DFT results

[SevenNet-0 (machine-learned potential)] Ru2CoNiAl4 in R-3m: formation energy = -0.70 eV per atom
[PBEsol] monoclinic GePb₂O₆ in No. 5 (remark: doubtful: the gap is so narrow that the bands may be inverted): electron effective mass = 0.18 electron masses
[r2SCAN] NiBi2SnO6 in R3: electron effective mass = 0.85 electron masses
[MACE-MPA-0 (machine-learned potential)] rhombohedral Mn₂CoNiSb₂ in No. 160, (112̄0) biaxial strain, ε = -1.6%: volume = 16.7 Å³ per atom
[PBE] Sc3TaO7 in C2221: volume = 12.0 Å³ per atom
[MACE-MPA-0 (machine-learned potential)] monoclinic Sc₂Ga₂SiO₈ in No. 12: volume = 11.9 Å³ per atom
[PBEsol] tetragonal VNbMo₂O₁₀ in No. 99, +3.6% shear, axes [001] and [100]: magnetic moment = 0.02 μB per atom
[PBEsol] InGaN2 in P3m1, +2.4% biaxial strain in the (0001) plane, other dimensions held: mean distance to the nearest neighbour = 2.035 Å, shortest distance from Ga to its first shell of neighbours = 1.944 Å, longest distance from Ga to its first shell of neighbours = 2.066 Å
[PBE+D3(BJ)] Hf4SSe6Te in Pm, +2.4% biaxial strain in the (001) plane, other dimensions held: mean distance to the nearest neighbour = 2.664 Å, shortest distance from S to its first shell of neighbours = 2.556 Å, longest distance from S to its first shell of neighbours = 2.562 Å
[PBE] hexagonal Ti₅Sn₃ in No. 193: density of states within about 0.4 eV of the Fermi level = 0.961 states/eV per atom
[PBE] tetragonal Sn₂ScTaO₆ in No. 123: formation energy = -2.24 eV per atom
[TPSS] tetragonal GeSb₂Se₂Te₂ in No. 119 (remark: doubtful: it includes the strain energy of another functional's geometry): formation energy = -0.08 eV per atom
[r²SCAN+rVV10] InGaO3 in Pnma (remark: doubtful): hole mass (harmonic mean over directions) = 2.285 m_e
[PET-MAD-S 1.6 (machine-learned potential)] rhombohedral GaNbS₄ in No. 166: elastic constant C44 = 21.44 GPa
[rigid-ion Morse (force field)] monoclinic ZrTiGe₄O₁₂ in No. 5: bulk modulus = 111 GPa
[LDA] tetragonal ScGaAl₂N₄ in No. 111, +2.25% shear, axes [001] and [100]: electron effective mass = 0.90 electron masses
[PBE] orthorhombic Mn₅FeSn₂ in No. 38: density of states within about 0.2 eV of the Fermi level = 0.842 states/eV per atom, spin polarisation near the Fermi level = 6.20 %, largest spin moment on one atom = 1.784 μB
[PBE+U] Co4InAlO7 in P63/mmc: largest spin moment on one atom = 2.680 μB
[PBEsol] hexagonal LaAg₂ in No. 191, same cell size and shape as LaCu₂ (remark: without LO-TO splitting): highest zone-center phonon = 275 cm⁻¹
[HSE06] monoclinic scandium orthotantalate in No. 4, (100) biaxial strain, ε = +3%: calculated band gap = 4.51 eV
[GFN1-xTB (tight binding)] germanium-IV: bulk modulus = 63 GPa; vs experimental value: Ge (diamond, Fd-3m): bulk modulus 75.2 GPa (300 K)
[PBE] orthorhombic SnGeSi₂O₈ in No. 47 (remark: doubtful: it includes the strain energy of another functional's geometry): formation energy = -1.91 eV per atom
[MACE-MPA-0 (machine-learned potential)] AlWMoNi in F-43m (remark: without LO-TO splitting): highest zone-center phonon = 238 cm⁻¹
[SevenNet-l3i5 (machine-learned potential)] orthorhombic BeMnSeS in No. 25 (remark: not the ground state): lowest optical phonon at the zone centre (negative if imaginary) = 102.3 cm⁻¹